DFT results

Task: estimate the RPA@PBEsol result for tetragonal MnW5Si2 (#115) (remark: doubtful: it includes the strain energy of another functional's geometry).
Answer: mixing energy relative to Mn3Si and W3Si in the Pm-3n structure 27.85 meV per atom